ordered W₀.₅Mo₀.₅S₂ (space group Pmma), at 4 GPa / optB88-vdW / CBM effective mass: 0.55 m_0